[r2SCAN+rVV10] bare Mo(110), surface Mo atom (bonded to 10 Mo, and to N of the adsorbate; 0.2 Å above the adsorbate-free surface's top heavy atom; one of 3 alike) beside intact adsorbed Ta(NtBu)(NEt2)3, coverage 0.65 per nm²: d_min(Mo–Mo) = 2.63 Å, longest Mo–Mo bond length = 3.25 Å, surface–adsorbate Mo–N bond length = 2.21 Å